First-principles data

## bare NiAl (110) substrate, surface Al atom (bonded to 6 Ni and 4 Al, and to Mg of the adsorbate; 0.1 Å below the adsorbate-free surface's top heavy atom) beside intact adsorbed MgCp2, coverage 1.08 per nm²
RPBE ΔSCF on r²SCAN+rVV10 geometries results
remark: its lab check passed, but had no case like this; partly dissociated, with a bond stretched by over 18%
E_B(Al 2p3/2) − E_B(substrate Al 2p3/2): -0.11 eV

## amorphous Al2O3 with 7.2 OH per nm², reaction MoF6 → MoF5* + F* at a full inhibitor layer of ethanol (bound by EtOH + OH* → C2H5O* + H2O; 5.4 per nm²), less one molecule per cell,, 1.11 nm² cell
r²SCAN+rVV10 results
remark: one patch of a glass that a learned potential made; the slab has a lower form
d_TS(Mo–O), reacting atoms: 2.22 Å
d_TS(F–Al), reacting atoms: 1.71 Å
d_TS(Mo–F), reacting atoms: 2.71 Å
d_TS(O–Al), reacting atoms: 2.07 Å

## cleavage of the Si–O bond by aqueous F⁻ in the Si(OSiH3)2F-OSiH3 cluster model of SiO2, 3 further explicit waters, etchant at 1 mol/L, an alternative to the lowest path found, associative path
ωB97M-V/SMD//B3LYP-D4 results
remark: this method missed its lab check
Gibbs free energy of activation ΔG‡ at 25 °C for the greatest climb from the reactants or any previously reached minimum: 78.9 kJ/mol

## polar o-phase (Pca21) Hf0.5Zr0.5O2 (011) film with 12 layers of metal ions and vacuum on both sides, polar axis c, Hf and Zr in alternate planes, 1×2 cell, with 1 × (O²⁻ added on the positive face and O²⁻ taken off on the negative face) per 75 Å² cell
r²SCAN+rVV10 results
remark: not checked against measurements
interlayer separation Δz between cation planes 1 and 2 (plane 1 at the positive polar surface): 1.483 Å
interlayer separation Δz between cation planes 2 and 3 (plane 1 at the positive polar surface): 1.881 Å
interlayer separation Δz between cation planes 3 and 4 (plane 1 at the positive polar surface): 1.737 Å
interlayer separation Δz between cation planes 4 and 5 (plane 1 at the positive polar surface): 1.805 Å
interlayer separation Δz between cation planes 5 and 6 (plane 1 at the positive polar surface): 1.764 Å
interlayer separation Δz between cation planes 6 and 7 (plane 1 at the positive polar surface): 1.801 Å

## bare Ir(111), Si atom (in H3NSi3; bonded to H and N, and to 3 Ir of the surface) of reacted trisilylamine (split into H3NSi3 (on Ir) and 6 × H (on Ir)), coverage 0.98 per nm²
r²SCAN on r²SCAN+rVV10 geometries results
remark: other products may be lower
Bader atomic charge q(Si) in the electronic ground state: 2.30 e
net Bader charge of the core-ionized silicon atom, core-hole charge included: 1.15 e
number of electrons gained by the adsorbate on core-hole formation from Bader analysis, which overestimates the charge transfer: 1.76

## polar orthorhombic (Pca21) Hf0.5Zr0.5O2 with Fe on 18.8% of the cation sites and compensating vacancies on 4.69% of the O sites, stress-free, one quasi-random Hf13Zr13Fe6O61 cell, single domain, axis 1 the long one and 3 along the polarization as counted from fluorite
PBEsol results
remark: not checked against measurements; the gap is narrow, which makes responses unsure; an electronic state is unsure
stiffness matrix element C11: 305 GPa
stiffness matrix element C22: 333 GPa
stiffness matrix element C33: 327 GPa
stiffness matrix element C23: 114 GPa
stiffness matrix element C13: 103 GPa
stiffness matrix element C12: 130 GPa

## gaseous CrCl, name: chromium monochloride
PBE0-D3(BJ)//ωB97X-D3(BJ) results
remark: not checked against measurements
VIE: 8.42 eV
adiabatic ionization energy (AIE): 8.34 eV
vertical first electron affinity: 1.03 eV

## gaseous Re(OH)2⁺, triplet, cation of: dihydroxorhenium
r²SCAN-D4//ωB97X-D3(BJ) results
remark: a ground state's spin is unsure
electronic spin-state splitting E_quintet − E_triplet: -0.07 eV

## 6-atom copper cluster adsorbed on the α-cristobalite SiO2(101) surface bearing 2.4 trimethylsiloxy and 2.4 OH groups per nm², lowest form found, unreacted with the surface
rev-vdW-DF2 results
remark: the same calculation in r2SCAN+rVV10 missed its lab check; an atom lies within the surface; may include a change of the surface itself; includes the cost of raising sunken adatoms to the surface
E_b/n relative to isolated adatoms (positive = attractive): 1.62 eV
energy to remove one atom from the cluster as an isolated adatom: 2.45 eV

## amorphous phase of In-Ga-Zn-O with 10:1:1 cation stoichiometry, In atom (with a share of the trapped electrons; neighbours O at 2.08, 2.11, 2.21 and 2.42 Å; nearest metal In at 2.91 Å; 3.49 Å from the defect) at interstitial H (charge -1; as a hydroxyl; nearest metals Ga at 2.4 Å, In at 2.4 Å, Zn at 2.6 Å, In at 2.8 Å and In at 3.1 Å)
HSE06 on r²SCAN geometries results
remark: such values missed their lab check, which had only other elements; a learned potential made the glass; metals trap two of the electrons, and in HSE06 such forms are almost never as stable as charge +1; includes a lasting rearrangement of the glass; the sign means little, as η is near 1
¹¹⁵In quadrupolar coupling constant C_Q: -124 MHz
electric field gradient asymmetry parameter: 0.96

## gaseous Rh(EtCp)2, name: bis(ethylcyclopentadienyl)rhodium
binary-encounter-Bethe (BEB) theory on Hartree-Fock orbitals with an ωB97M-V threshold results
remark: not checked against measurements; Hartree-Fock's electronic state may differ from DFT's
Maxwellian electron-impact ionization rate coefficient at T_e = 2 eV: 2.8e-15 m³/s
Maxwellian electron-impact ionization rate coefficient at T_e = 3 eV: 1.3e-14 m³/s
Maxwellian electron-impact ionization rate coefficient at T_e = 5 eV: 6.1e-14 m³/s
Maxwellian electron-impact ionization rate coefficient at T_e = 10 eV: 2.7e-13 m³/s

## NH3* + F* -> NH2* + HF* on Mo (110)
harmonic transition-state theory on rev-vdW-DF2 results
remark: this method missed its lab check on barriers
log10 of the forward rate constant in site⁻¹ s⁻¹ at 200 °C and unit coverages: 2.7
log10 of the forward rate constant in site⁻¹ s⁻¹ at 300 °C and unit coverages: 4.3
log10 of the forward rate constant in site⁻¹ s⁻¹ at 400 °C and unit coverages: 5.5
log10 k_b (s⁻¹ per site, unit coverages) at 300 °C: 10.7

## gas-phase dissociative electron attachment e⁻ + SnCl3(OPh) → SnCl2(OPh)⁻ + Cl
PBE0-D3(BJ)//ωB97X-D3(BJ) results
remark: not checked against measurements
thermodynamic threshold (T = 0 K): -0.53 eV

## Gd-doped wurtzite GaN with Gd on 16.7% of cation sites, stress-free, one quasi-random Ga40Gd8N48 cell
r²SCAN+rVV10 results
remark: not checked against measurements
a-axis length: 3.290 Å
unit-cell parameter c: 5.267 Å

## Te-substituted 4H-SiC (P63mc, 6.25% of C atoms replaced, dopant density 3.0×10²¹ cm⁻³), periodic array of neutral dopants, site beside 4 Si (hexagonal), at the undoped r2SCAN lattice, site symmetry 3m, no spin-orbit coupling
r2SCAN results
remark: not checked against measurements; another form is close in energy, and other methods may prefer it; the valence band edge is ill-defined
calculated mean energy of the second-lowest impurity band in the gap (above the valence band edge): 1.17 eV
calculated bottom of the second-lowest impurity band in the gap (above the valence band edge): 0.83 eV
calculated top of the second-lowest impurity band in the gap (above the valence band edge): 1.63 eV
filling of the second-lowest impurity band in the gap: 100 %
share on Te of the second-lowest impurity band in the gap: 20 %
share on Te's neighbors of the second-lowest impurity band in the gap: 29 %

## wurtzite GaN [P63mc], Fe on Ga's site next to a vacancy of N, charge 0, spin 2, about Cs symmetry, nucleus: N with 3 Ga at 1.91 to 1.94 Å and 1 Fe at 2.02 Å, 2.02 Å from the atom with the most spin, mean of 2 alike
r²SCAN on HSE06 geometries results
remark: in a test radical the isotropic part was over 25% off the all-electron value
isotropic part of the nitrogen-14 hyperfine tensor: 4.28 MHz
¹⁴N anisotropic hyperfine constant b (A∥ = a + 2b): 0.69 MHz